Computed values

Crystal  Space group  Case  Functional  Result
Cl6 K1 Tc1  R-3m  [1-100]–[11-20] shear strain: +1.12%  GAM  average DOS within approximately ±0.2 eV of the Fermi level 1.409 states/eV per atom
Br6 Sb1 Sn1 Tl1  P312  -  HSE06  calculated direct band gap 2.799 eV